Computed values

[DFT-r2SCAN] La3Au4Zn4 in Immm: average partial charge on lanthanum by Bader partitioning = 1.60 e, average partial charge on gold by Bader partitioning = -1.25 e, average partial charge on zinc by Bader partitioning = 0.05 e
[DFT-r2SCAN] ordered Mg₁.₅Zn₁.₅In₄ in Immm: average partial charge on magnesium by Bader partitioning = 1.43 e, average partial charge on zinc by Bader partitioning = -0.35 e, average partial charge on indium by Bader partitioning = -0.41 e